| compound | space group | case | functional | remark | result |
|---|---|---|---|---|---|
| Ge | Fd-3m | Te on Ge's site at the 30° Shockley partial, Burgers vector 1/6⟨112⟩, line along ⟨110⟩, glide plane (111), core structure: glide set, with its core atoms paired along the line, one defect per 16.1 Å of line | HSE06 on r²SCAN geometries | not checked against measurements; an electronic state is unsure | stable q (core site, E_F − E_V = E_g/2) 0.00 e; most stable charge state in the bulk with the Fermi level at mid-gap 2 e; charge transition level ε(+2/0) at the dislocation core, relative to the bulk VBM 0.18 eV; ε(+2/+1) − E_VBM in the bulk 0.60 eV |
| AlN (aluminum nitride) | - | Hg substituting for Al (HgAl), charge +1, spin 1, about Cs symmetry, nucleus: Al with 4 N at 1.88 to 1.90 Å, 1.9 Å from the atom with the most spin | DD-PBE0 on HSE06 geometries | the isotropic part lacks core polarization | ²⁷Al isotropic hyperfine coupling constant -9.36 MHz; ²⁷Al anisotropic hyperfine constant b (A∥ = a + 2b) 0.42 MHz |
| bond scission in adsorbed SiHCH3 yielding SiCH3* + H* on the Ni/Si termination of NiSi(010) (Miller indices for b < a < c) | - | - | rev-vdW-DF2 | this method missed its lab check; no saddle was found on the path | activation energy along the proposed path, from the adsorbed reactant 0.13 eV |
| (001)-oriented anatase TiO2 after surface hydroxylation (4.7 × 10¹⁴ terminal OH groups/cm²) | - | surface Ti atom (bonded to 5 O, and to N of the adsorbate; 1.5 Å below the adsorbate-free surface's top heavy atom) beside intact adsorbed pyridine, coverage = 0.78/nm2 | r²SCAN on r²SCAN+rVV10 geometries | the real surface's full reconstruction is left out | ground-state Bader charge of Ti 2.32 e; Q_Bader of Ti (final state, incl. core-hole charge) 2.11 e |